monoclinic Cu₂CdSiTe₃S (space group #7) was studied in hybrid DFT (HSE06), where its unit-cell parameter a equals 6.897 Å, its lattice constant b equals 7.164 Å, its unit cell dimension c equals 10.76 Å, its ρ_calc equals 5.486 g cm⁻³, its avg. NN distance r_NN equals 2.399 Å and its conventional unit cell angle β equals 129.0 degrees.